Computed values

| Formula | Space group | Method | Result |
|---|---|---|---|
| tetragonal SrLa2MgN | P4/mmm, No. 123 | r2SCAN+rVV10 | permittivity at 633 nm (ε1) -0.89; permittivity at 633 nm (ε2) 14 |
| tetragonal MnCo2CuN | P4/mmm, No. 123 | r²SCAN | net moment 1.33 μB per atom |